Simulation summary

[GGA-PBEsol] tetragonal Al4InLa5 (space group P4/mmm, tetragonal): electronic DOS in a window of about ±0.4 eV centered on the Fermi energy = 0.594 states/eV per atom
[r²SCAN] cubic FeRuZrSc (space group F-43m, cubic), Ta_Zr defect, 1 in 8 (remark: doubtful): electronic DOS in a window of about ±0.4 eV centered on the Fermi energy = 0.612 states/eV per atom
[AM05] Zr12PS19Te4, ultrathin sheet (remark: doubtful): work function Φ = 6.0 eV
[r2SCAN+D4] LaAu4AgGa2 (space group R-3m), (11-20) surface, 11.1 Å film: surface energy σ = 1.1 J m-2